Simulation summary

Compound & Space group & System & Functional & Remark & Distance from the Au atom to its nearest neighbour, Zr (charge -3) [Å] & Displacement of the Au atom from the lattice site (charge -3) [Å] \\
\hline
PbZrO3 & Pbam & Au on Pb's site, on the 4h site with 8 O neighbours at a mean 2.73 Å & DD-RSH-CAM & this charge state isn't settled & 3.02 & 0.86 \\